Crystal & Space group & System & Functional & Remark & Result \\
\hline
the 180° domain wall on (11-20) in wurtzite Al0.875B0.125N & - & the armchair inversion boundary, one random arrangement of 240 sites & r2SCAN+rVV10 & - & mean bond length of Al (inside a domain) 1.881 Å; mean bond length of B (inside a domain) 1.667 Å; mean bond length of Al (at the wall) 1.875 Å; mean bond length of B (at the wall) 1.658 Å \\
bare (100)-oriented silicon surface with asymmetric dimers in a primitive (2×2) pattern & - & Cl atom (bonded to Al) of intact adsorbed AlCl3, coverage 0.85 × 10¹⁴ cm⁻² & HSE06 ΔSCF on r2SCAN+rVV10 geometries & its lab check passed, but had no case like this & core-level Cl 2p3/2 binding energy (from the vacuum level of the adsorbate-free surface, calibrated to one measured line) 204.48 eV \\
interstitial H in amorphous In-Ga-Zn-O with an In:Ga:Zn atomic ratio of 2:2:1 & - & q = +1, O–H configuration, O bonds to Ga/In/Zn of 1.86/2.31/2.39 Å, second-shortest H–O distance 2.05 Å & r2SCAN meta-GGA & a learned potential made the glass; this method's wavenumbers just missed their lab check & harmonic O-H stretch wavenumber 3610 cm-1; O-H bond length 0.973 Å; Bader charge of H 0.60 e \\
Ru & P63/mmc & free-standing 0.64 nm thick (0001) film, 3 atomic layers, with 7.9 N atoms/nm² adsorbed in an ordered layer on the top face & RPBE on rescaled r2SCAN geometries & not checked against measurements & adsorption energy per N atom (against ½ N2, negative if bound, without zero-point energy) -0.07 eV \\
a single Ru adatom on Nb(110) & - & - & transition-state theory on PBEsol with r2SCAN+rVV10's prefactor & the same calculation in r2SCAN+rVV10 missed its lab check on barriers & rate per path of hopping in the easiest direction (25 °C) 2800 s⁻¹; rate per path of hopping in the easiest direction (100 °C) 150000 s⁻¹; rate per path of hopping in the easiest direction (250 °C) 1.5e+07 s⁻¹; rate per path of hopping in the easiest direction (400 °C) 1.9e+08 s⁻¹ \\
single ruthenium adatom on Co(0001) whose surface layer is a quarter Sb & - & - & RPBE & not checked against measurements; the adatom is metastable, as it's lower once it enters or rearranges the surface; the added element's arrangement is assumed & hopping diffusion barrier in the easiest direction 0.378 eV; barrier for exchange with a surface atom 0.567 eV \\
splitting of surface-bound CH3 into surface-bound CH2 and one hydrogen adatom on the (001) face of beta-Mo2N terminated by molybdenum and nitrogen & - & - & RPBE//rev-vdW-DF2 & not checked against measurements & reaction energy (each species adsorbed separately) 0.00 eV \\
CoSi2 & - & B step (close-packed, with a triangular microfacet) on the (111) surface, fluorite structure, unreconstructed, terrace ending in a whole Si-Co-Si layer, one layer high, from the vicinal (553) surface with terraces 14.1 Å wide, third lowest-energy edge termination in PBEsol at midway chemical potentials, whose least coordinated atom is Co with 4 neighbours, with 1 fewer Si atom per period than the crystal and its terraces would have, mean over the Co atoms with 7 neighbours within 2.76 Å & DFT (PBEsol) & - & outward displacement from the bulk site (normal to the vicinal surface) 0.04 Å; mean change in its bond lengths from the bulk -0.4 %; centre of its occupied d states (relative to the Fermi level) -2.17 eV \\
InGaZnO4 in a low-density amorphous state at 5.24 g/cm³ & - & O atom (bonded to 1 In, 1 Ga and 1 Zn; 3.18 Å from the defect) at an O vacancy holding one H (charge +1; as H on metal; the missing O was bonded to 2 In and 1 Ga; nearest metals Ga at 1.8 Å, In at 2.3 Å, In at 2.4 Å, Ga at 3.3 Å and In at 3.4 Å) & r2SCAN meta-GGA & such values missed their lab check; a learned potential made the glass & quadrupole coupling C_Q of ¹⁷O 5.16 MHz; field-gradient asymmetry η 0.03 \\
W_Al defect 4.3 Å beneath the Al/Rh-terminated (110) surface of RhAl & - & - & rev-vdW-DF2 & this method missed its lab check on pure metals & substitution energy (W taken from solid W, Al returned to solid Al) 3.32 eV \\
capture of a free electron by vapor-phase C2F3I with dissociation to CFI⁻ + CF2 & - & parent molecule: trifluoroiodoethylene & r2SCAN-D4//ωB97X-D3(BJ) & not checked against measurements & thermochemical threshold energy at 0 K 2.09 eV \\
ZnCl2 sublimation & - & framework structure, space group Pna21, 4 formula units per primitive cell & r2SCAN+rVV10//rev-vdW-DF2 & the same calculation in rev-vdW-DF2 missed its lab check on differences between like compounds & static sublimation energy (no vibrations) 155.4 kJ/mol; sublimation enthalpy at 298 K 152.0 kJ/mol \\
Sb-doped W(110) (one substitutional Sb in the topmost layer) & - & - & r2SCAN+rVV10 on rescaled rev-vdW-DF2 geometries & the same calculation in rev-vdW-DF2 missed its lab check on pure metals & substitution energy (Sb taken from gaseous SbH3 minus 3/2 H2, W returned to solid W) -2.93 eV; segregation energy (from the like site 4.4 Å deep, negative if this site is favored) -3.70 eV \\
gas-phase dissociation Ti(NEt2) → Ti + NEt2 & - & - & r2SCAN-D4//ωB97X-D3(BJ) & not checked against measurements; a ground state's spin is unsure & bond dissociation energy at 0 K 3.48 eV \\
zinc blende InP & - & missing P atom, charge +1, atom: P with 4 In at 2.52 to 2.59 Å, 4.2 Å from the defect & r2SCAN ΔSCF & such values missed their lab check, which had only other elements; one k-point can split like atoms by about 0.3 eV & core-level P 2p binding-energy shift (relative to the perfect crystal) 0.36 eV; initial-state part of the P 2p shift (relative to the perfect crystal) 0.41 eV; final-state (screening) part of the P 2p shift (relative to the perfect crystal) -0.05 eV \\
gas-phase dissociation n-C4H10 → CH3CHCH2CH3 + H & - & parent molecule: butane & ωB97M-V//ωB97X-D3(BJ) & not checked against measurements & bond dissociation energy at 0 K 4.14 eV \\
O vacancy in amorphous Ga–Zn–O with a cation ratio Ga:Zn of 1:2 & - & - & HSE06 + transition-state theory with r2SCAN prefactors & a learned potential made the glass; not checked against measurements & standard deviation over samples of the activation energy of the defect's diffusivity (charge +2, 100 to 400 °C) 0.31 eV \\
heavily fluorine-doped In2O3 (Ia-3) with 4.17% oxygen-site substitution (1.9×10²¹ cm⁻³) & - & neutral dopants on a regular lattice, r2SCAN cell of the dopant-free crystal, SOC off & LAK on r2SCAN geometries & not checked against measurements & calculated band gap of the undoped host 1.915 eV \\
gas-phase ion-pair formation e⁻ + AlMe2(NH2) → AlMe2⁺ + NH2⁻ + e⁻ & - & - & PBE0-D3(BJ)//ωB97X-D3(BJ) & not checked against measurements & thermochemical threshold energy at 0 K 10.13 eV \\
Ti(N(CH3)2)CpN adsorbed on N/Ti-terminated TiN(100) & - & - & rev-vdW-DF2 & this method missed its lab check & formation energy (against Ti(s), CH4(g), NH3(g) and H2(g)) 4.26 eV \\
monoclinic HfZrO4 (hafnium zirconium oxide) & Pc, #7 & missing O atom, polar orthorhombic phase, Hf and Zr in alternate (001) planes, charge +1, spin 1/2, on the O site with 1 Hf and 2 Zr at a mean 2.11 Å, about C1 symmetry, nucleus: Zr with 6 O at 2.01 to 2.25 Å, 3.94 Å from the atom with the most spin & HSE06 hybrid DFT & the isotropic part is numerically unsure by about 3 MHz; the isotropic part lacks core polarization & principal ⁹¹Zr hyperfine value (smallest in size) -18.6 MHz; principal ⁹¹Zr hyperfine value (middle in size) -20.9 MHz; principal ⁹¹Zr hyperfine value (largest in size) -45.0 MHz \\
gaseous SnMe3(NEt2) & - & name: (diethylamido)trimethyltin & ωB97M-V//ωB97X-D3(BJ) & not checked against measurements & vertical ionization energy 7.45 eV; adiabatic ionization energy 6.89 eV \\
YF3(010) & - & reaction Y* + 3 F* + 3 Hhfac(g) → Y vacancy + Y(hfac)3(g) + 3 HF(g) at a top Y atom (originally bonded to 8 F), 1.66 nm² cell & RPBE//r2SCAN+rVV10 & r2SCAN+rVV10 missed its lab check on which materials etch & overall reaction energy per atom removed 2.49 eV \\
face-centered cubic Au & - & substitutional W & RPBE & - & local moment on the solute 1.3 μB; change in the total moment from the defect 2.1 μB \\